compound, space group, system, method, remark, result
amorphous In-Ga-Zn oxide (In:Ga:Zn = 2:1:3), -, "O atom (bonded to 1 In, 1 Ga and 1 Zn; 3.34 Å from the defect) at an O vacancy (charge +2; the missing O was bonded to 2 In and 2 Zn; nearest metals In at 2.4 Å, In at 2.4 Å, Zn at 2.6 Å, Zn at 3.4 Å and Zn at 3.5 Å)", LAK on r²SCAN geometries, such values missed their lab check; a learned potential made the glass, ¹⁷O C_Q 2.96 MHz
hydroxylated (-111)-oriented monoclinic ZrO2 surface with 4.5 × 10¹⁴ bridging OH/cm², -, "band of the antisymmetric Si-C stretch of CH3 bonded to Si (mixed with the rock of CH3 bonded to Si; 2 modes per cell) at the reacting site after the step O-H* + SiMe3(NMe2) → O-SiMe3* + HNMe2, 1.3 nm² cell", DFT-PBEsol, such values missed their lab check in r2SCAN+rVV10; the product may have lower forms, intensity-weighted average harmonic wavenumber 661 cm^-1
cadmium telluride, F-43m, "in compression along [110], other stresses relaxed", DFT-r2SCAN, -, ε_trans along [001] at ε_axial = −0.8% 0.5 %; ε_trans along [001] at ε_axial = −2% 1.3 %; ε_trans along [001] at ε_axial = −4% 2.6 %; ε_trans along [001] at ε_axial = −6% 3.8 %; ε_trans along [001] at ε_axial = −8% 4.9 %; ε_trans along [001] at ε_axial = −10% 6.0 %
regular Si-Ge bond near the interface of SiO2 on Ge(001), -, "0.2 Å into the amorphous SiO2 from interface 2, total charge 0, reaction: Si-Ge + HF → Si-F + H-Ge", DFT-r2SCAN, one path at one site in one model; an end point may not be fully relaxed; not checked against measurements, "transition-state energy, ETS, with the bare neutral site and HF in the gas phase as the energy zero 1.08 eV; relative energy of the final state (zero: separated neutral site and HF gas molecule) -0.68 eV"
"amorphous multicomponent oxide with In, Ga and Zn cations in a mole ratio of 3:2:1", -, "O atom (neighbours Ga at 1.91 Å (which has 5 O), In at 2.06 Å (6 O), In at 2.18 Å (6 O), In at 2.32 Å (6 O); 2.36 Å from the defect) at an O vacancy (charge +2; the missing O was bonded to 3 In and 1 Zn; nearest metals In at 2.3 Å, In at 2.3 Å, Zn at 2.5 Å, In at 2.5 Å and Ga at 3.4 Å)", LAK with a full core hole on r²SCAN geometries, such values missed their lab check; a learned potential made the glass; includes a lasting rearrangement of the glass, O K-edge onset energy relative to that of the same atom in the defect-free cell -0.07 eV; O K-edge XAS centroid shift vs. the same atom in the defect-free structure -0.21 eV
IGZO, P2/m, "vacancy-magnesium pair (VIn–MgZn), with its cations ordered, on the In site with 6 O neighbours at a mean 2.19 Å, net spin 2 μB at charge -1 and 1 μB at charge -2", DD-r²SCAN, the same atoms are lower as another defect; such values missed their lab check, "vertical photoluminescence energy for electron capture at charge -1 0.78 eV; vertical electron photoionization energy of the defect in charge state -2 3.26 eV; vertical PL energy, valence band hole captured by the defect at q = -2 0.83 eV; optical ionization energy (vertical) for hole detrapping from charge -1 3.30 eV"
theta-alumina, -, "magnesium-fluorine pair (MgAl–FO), charge +1, spin 1/2, on the O site with 3 Al at a mean 1.83 Å and the Al site with 6 O at a mean 1.93 Å, about C1 symmetry, nucleus: Al with 6 O at 1.87 to 1.98 Å, 1.98 Å from the atom with the most spin", DFT-HSE06, "HSE06, which gave the structure, may spread the hole too far", e²qQ/h of ²⁷Al 4.82 MHz; EFG asymmetry (Vxx − Vyy)/Vzz 0.22; spin density integrated over the atom's Voronoi cell -0.007 electrons; Ns↑ − Ns↓ in the atom's PAW sphere -0.002 electrons; p contribution to the site's PAW-sphere spin magnetisation -0.003 electrons; d-projected spin magnetization within the atom's PAW sphere -0.002 electrons
reaction HCl + In(NH2)2(NH3)(NHIn(NH2)2(NH3)) → InCl(NH2)2(NH3) + In(NH2)3(NH3) in aqueous solution, -, "undissociated molecules at 1 mol/L in pure water, no explicit solvent", LC-ωPBE-D3(BJ)/SMD//B3LYP-D4, checked against only a few measurements, free-energy change ΔG from reactants to products at 25 °C -117.0 kJ/mol
"amorphous multicomponent oxide with In, Ga and Zn cations in a mole ratio of 1:3:6", -, "Zn atom (bonded to 4 O; to 5 O without the defect; 3.85 Å from the defect) at an O vacancy (charge 0; the missing O was bonded to 1 Ga and 3 Zn; nearest metals Zn at 1.4 Å, Ga at 1.6 Å, Zn at 2.4 Å, Zn at 2.6 Å and Zn at 3.3 Å)", LAK on r²SCAN geometries, such values missed their lab check; a learned potential made the glass; includes a lasting rearrangement of the glass, ⁶⁷Zn NMR quadrupolar coupling parameter C_Q 11.6 MHz
clean TiN(100) surface, -, "Br atom (bonded to Si, and to Ti of the surface; one of 4 alike) of intact adsorbed SiBr4, coverage 0.86 per nm²", r²SCAN on r²SCAN+rVV10 geometries, "partly dissociated, with a bond stretched by over 18%; at best metastable, as a reacted form is lower", "net Bader charge of the bromine atom in the ground state -0.60 e; Bader atomic charge q(Br) in the core-hole final state, hole charge counted -0.01 e; extra electrons in the adsorbate's Bader volumes with the core hole relative to the ground state (overestimate of charge transfer) 0.60"
amorphous indium gallium oxide with an atomic In:Ga ratio of 2:1, -, "In atom (bonded to 6 O; to 5 O without the defect; 2.82 Å from the defect) at an O vacancy (charge 0; the missing O was bonded to 2 In and 2 Ga; nearest metals Ga at 1.6 Å, Ga at 1.7 Å, In at 2.6 Å, In at 2.8 Å and Ga at 3.4 Å)", LAK on r²SCAN geometries, "such values missed their lab check, which had only other elements; a learned potential made the glass; includes a lasting rearrangement of the glass", ¹¹⁵In quadrupole coupling C_Q (eQV_zz/h) -213 MHz
polar orthorhombic (Pca21) HfO2 with In on 6.25% of the cation sites and compensating vacancies on 1.56% of the O sites, -, "(001) film at -2% biaxial strain, one quasi-random Hf30In2O63 cell, lowest unconstrained path found for polarization reversal in 32 formula units", HSE06 on r²SCAN+rVV10 geometries, not checked against measurements, polarization switching barrier 41.1 meV per formula unit